First-principles data

According to r2SCAN+D3(BJ), S1 Se7 V2 W2 (P3m1, No. 156) has a magnetization M of 0.16 μ_B/atom.